Calculated properties

When Re incorporated on the Hf sublattice in m-hafnia (Δμ$_i$ = 0 for all elements, relative to the elemental phases) is calculated with HSE06 hybrid DFT (remark: a hybrid suits this metal reservoir poorly; not checked against measurements), the formation energy with Fermi level at valence band top (charge -4) is 27.48 eV. We ran DFT (PBEsol) on the band of the O-H stretch of hydrogen-bonded OH bonded to Si (the lower in wavenumber of 2 such; one mode per cell) at the reacting site after the step O-H* + SiMe3(OEt) → O-SiMe2(OEt)* + CH4 on α-cristobalite SiO2(101) with 4.9 single silanols per nm² (1.6 nm² cell) (remark: the product may have lower forms) and found that its mean length of the stretching bonds is 0.997 Å. We ran DD-PBE0 on HSE06 geometries on Cd incorporated on the Ga sublattice neighboring a Li interstitial in wurtzite gallium(III) nitride in P6$_3$mc, no. 186 (charge +1, spin 1/2, about Cs symmetry, nucleus: Ga with 4 N at 1.94 to 1.95 Å, 1.95 Å from the atom with the most spin) and found that its quadrupole coupling eQVzz/h of ⁶⁹Ga is 8.91 MHz and its net spin on the atom (in its Voronoi cell) is -0.004 electrons. When N in place of one Sc atom 2.6 Å below the Sc-terminated ScSi(010) surface (axes c < a < b, N relaxes off the site) is calculated with BEEF-vdW on rescaled rev-vdW-DF2 geometries (remark: the same calculation in rev-vdW-DF2 missed its lab check on pure metals), the substitution energy (N taken from gaseous NH3 minus 3/2 H2, Sc returned to solid Sc) is 3.47 eV. When an O atom (bonded to 2 In and 1 Ga; 3.19 Å from the defect) at an O vacancy (charge 0; the missing O was bonded to 3 In and 1 Ga; nearest metals In at 1.7 Å, In at 2.0 Å, In at 2.4 Å, Ga at 2.4 Å and Ga at 3.4 Å) in amorphous indium-gallium oxide (1:1 In:Ga) is calculated with LAK on r2SCAN geometries (remark: such values missed their lab check; a learned potential made the glass), the quadrupole coupling C_Q of ¹⁷O is 3.69 MHz. We ran r2SCAN meta-GGA on an H atom (neighbours In at 1.89 Å (which has 4 O), In at 1.91 Å (5 O); nearest O at 2.33 and 2.35 Å) at an O vacancy with one H 3.6 Å away (charge 0; as H on metal; the missing O was bonded to 3 In and 1 Ga; the metals nearest to the vacant site are Zn at 1.7 Å, Ga at 1.8 Å, In at 2.5 Å, Zn at 2.9 Å and Zn at 3.5 Å) in amorphous indium gallium zinc oxide with an atomic ratio of In:Ga:Zn = 3:1:2 (remark: a learned potential made the glass; this form is never the stable one in HSE06) and found that its net s spin on the atom (in its PAW sphere) is 0.008 electrons. We ran r2SCAN+rVV10//rev-vdW-DF2 on solid Os(C8H10O)(acac)2 (C8H10O has SMILES C1=CC2CC=CC(C1)O2) (hypothetical molecular crystal isostructural with its ruthenium counterpart, space group P$\bar{1}$, 2 formula units per primitive cell) (remark: the same calculation in rev-vdW-DF2 missed its lab check on differences between like compounds) and found that its static sublimation energy (no vibrations) is 155.2 kJ/mol and its sublimation enthalpy at 298 K is 148.9 kJ/mol. We ran ωB97M-V/C-PCM//B3LYP-D4 on the aqueous reaction H4F2N2Si2 (SMILES F[Si]1(F)N[SiH2]N1) + H3PO4 → SiF2(NHSiH2NH2)(OP(O)(OH)2) (purely implicit solvation in pure water, undissociated molecules at 1 M) (remark: checked against only a few measurements) and found that its Gibbs energy of reaction at 25 °C is -105.8 kJ/mol. When the reaction Rh(acac)(cod)* → Rh(CH3C(O)CHC(CH2)O)(cod)* + H* on Rh(100) (acac: acetylacetonate, cod: 1,5-cyclooctadiene) is calculated with r2SCAN+rVV10//rev-vdW-DF2 (remark: the same calculation in rev-vdW-DF2 missed its lab check), the activation barrier from the adsorbed reactant is 0.49 eV and the energy of the transition state relative to the gas-phase reactant is -3.51 eV. When the aqueous cleavage of the Ge-O bond of GeH(GeH3)2-OH (a cluster model of germanium) by F⁻ (3 further explicit waters, etchant at 1 mol/L, an alternative to the lowest path found, associative path) is calculated with ωB97M-V/C-PCM//B3LYP-D4 (remark: this method missed its lab check; rough, as a constrained structure stands in for a saddle), the Gibbs energy barrier at 25 °C (largest rise from the reactants or any minimum reached first) is 93.5 kJ/mol. We ran r2SCAN meta-GGA on Mg on Al's site next to N on O's site in θ-Al2O3 in C2/m (in its lowest form at each charge) (remark: its two charges lie on unlike sites or axes; not checked against measurements) and found that its transition level above valence band (+1/0) is 0.63 eV, its pressure coefficient of the transition level's height above the valence band (+1/0) is 0 meV/GPa and its pressure coefficient of the transition level's depth below the conduction band (+1/0) is 45 meV/GPa. When F incorporated on the O sublattice in wurtzite beryllia (spin magnetic moments of 1 and 0 μB in charge states -2 and -3, respectively, metastable in charge state -2) is calculated with HSE06 hybrid DFT (remark: it has rearranged away from the named sites; one charge is never the lowest (negative U)), the transition level above valence band (-2/-3) is 8.23 eV and the transition level below conduction band (-2/-3) is 1.33 eV. When the N self-interstitial neighboring the N self-interstitial in 2H-aluminum nitride (charge +1, C1 symmetry, atom: the other of the defect's two N, with 2 N and 2 Al as neighbours) is calculated with r2SCAN meta-GGA, the single-atom (Einstein) wavenumber (stiffest axis, with all other atoms held) is 1090 cm-1, the single-atom (Einstein) wavenumber (middle axis, with all other atoms held) is 849 cm-1 and the single-atom (Einstein) wavenumber (softest axis, with all other atoms held) is 317 cm-1. We ran ωB97M-V/SMD//B3LYP-D4 on intermediate 1 in the scission of the Si-N bond of SiCN (cluster model Si(CH$_3$)(NH$_2$)$_2$-NHSiH$_3$) by the H$_2$PO$_4$⁻ anion in an aqueous medium (3 further explicit waters, etchant at 1 mol/L, associative path; at this point: adduct) and found that its Si-N Wiberg bond order (bond to the leaving group) is 0.77, its intrinsic atomic orbital charge on the central Si is 1.66 e, its intrinsic atomic orbital charge on the leaving N is -1.17 e and its Si-O Wiberg bond order (new bond) is 0.51. When interstitial hydrogen close to the interface between HfO$_2$ and GaAs(110) (1.7 Å into the amorphous HfO2 from interface 2, the lower (110) face of GaAs against HfO2, bonded to 1 O at charge +1, bonded to 1 Ga + 1 Hf at charge -1) is calculated with HSE06 hybrid DFT (remark: one site in one model; a metastable level; the H stays a proton, with its electrons on the stack's own atoms; its depth differs with its charge; this method missed its lab check), the transition level above valence band of GaAs (0/-1) is 0.22 eV, the transition level below conduction band of GaAs (0/-1) is 1.03 eV, the transition level above valence band of amorphous HfO2 (0/-1) is 3.34 eV and the transition level below conduction band of amorphous HfO2 (0/-1) is 2.21 eV. When the dissociation of adsorbed N$_2$H$_4$ into 2 adsorbed NH$_2$ on Ru(0001) with 5.9 preadsorbed C$_2$H$_5$ per nm² (surface cell area 1.02 nm²) is calculated with rev-vdW-DF2 (remark: this method missed its lab check on clean surfaces' barriers), the activation barrier from the adsorbed reactant is 0.32 eV, the reverse activation barrier from the separately adsorbed products is 1.77 eV and the energy of the transition state less that on the clean surface, both relative to the gas is 1.22 eV. When F_i defect in amorphous In-Ga-Zn oxide, cation ratio In:Ga:Zn = 2:1:3 (fluoride-type F with two Zn nearest neighbors (2.06, 2.06 Å), defect in the -1 state) is calculated with r2SCAN meta-GGA (remark: a learned potential made the glass), the highest harmonic wavenumber of the defect's atoms, with the host held is 335 cm-1 and the Bader charge of that F is -0.81 e. When the gas-phase dissociative ionization e⁻ + CoH(cod) → Co(cod) + H⁺ + 2 e⁻ (cod: 1,5-cyclooctadiene) is calculated with ωB97M-V//ωB97X-D3(BJ) (remark: not checked against measurements; a ground state's spin is unsure; spin-contaminated), the thermochemical threshold energy at 0 K is 16.26 eV. We ran RPBE//rev-vdW-DF2 on SiH$_2$I$_2$* → SiHI$_2$* + H* on I-precovered Ni/Si-terminated NiSi(111) (5.2 I/nm²) (surface cell area 1.16 nm²) (remark: the layer rearranges into a higher form than its reference, and a lower one may exist; an adsorbed state may be short-lived) and found that its reverse activation barrier from the separately adsorbed products is 0.54 eV. When the polar Pca2₁ phase of Hf$_{0.5}$Zr$_{0.5}$O$_2$ with 12.5 cat.% Ti ((111)-oriented film at +2% epitaxial strain, biaxial, one Hf$_{14}$Zr$_{14}$Ti$_4$O$_{64}$ special quasirandom structure, uniform switching through the t-phase) is calculated with DFT-LDA (remark: the same calculation in r2SCAN+rVV10 missed its lab check; real films switch at far lower fields), the intrinsic coercive field from the path's steepest slope (forward) is 9.6 MV/cm and the intrinsic coercive field from the path's steepest slope (backward) is 9.3 MV/cm. When SiMe3(NMe2) adsorbed on bare diamond(100), with symmetric dimers (2×1) (coverage 0.99 per nm², intact) is calculated with ωB97M-V//r2SCAN+rVV10 (remark: the same calculation in r2SCAN+rVV10 missed its lab check; at best metastable, as a reacted form is lower in r2SCAN+rVV10), the adsorption energy (negative if bound) is -0.71 eV. We ran collision-limit rate theory on PBE0-D3(BJ)//ωB97X-D3(BJ) on gas-phase ligand exchange between Al(C$_2$H$_5$)$_2$F and Zn(C$_2$H$_5$)$_2$ to form Al(C$_2$H$_5$)$_3$ and Zn(C$_2$H$_5$)F (remark: not checked against measurements; no saddle was found, and the real rate may be far lower) and found that its log10 of an upper bound on the rate constant in cm³ molecule⁻¹ s⁻¹ (100 °C, high-pressure limit) is -22.0, its log10 of an upper bound on the rate constant in cm³ molecule⁻¹ s⁻¹ (200 °C, high-pressure limit) is -19.4, its log10 of an upper bound on the rate constant in cm³ molecule⁻¹ s⁻¹ (300 °C, high-pressure limit) is -17.8 and its log10 of an upper bound on the rate constant in cm³ molecule⁻¹ s⁻¹ (400 °C, high-pressure limit) is -16.6. When F incorporated on the O sublattice neighboring Si incorporated on the La sublattice in hexagonal lanthana (charge +1, spin 1/2, on the O site with 6 La at a mean 2.73 Å, about C1 symmetry, nucleus: La with 7 O at 2.33 to 2.77 Å, 6.69 Å from the atom with the most spin) is calculated with r2SCAN on HSE06 geometries (remark: hardly checked against measurements for such a metal; this charge is never the stable one; the cell is far too small for this state; the orbital term is left out, and may be large; the isotropic part lacks core polarization), the isotropic ¹³⁹La hyperfine coupling a is 22.7 MHz and the axial ¹³⁹La hyperfine coupling b (A∥ = a + 2b) is -0.40 MHz. When Co incorporated on the Ga sublattice in ordered Ga$_{0.5}$Al$_{0.5}$Sb in P$\bar{4}$m2, no. 115 (ordered alloy) is calculated with HSE06 hybrid DFT (remark: spin-orbit coupling matters here, and is left out; may be too deep; less sure for a partly filled d or f shell; this method missed its lab check), the transition level above valence band (0/-1) is 0.08 eV and the transition level below conduction band (0/-1) is 1.01 eV.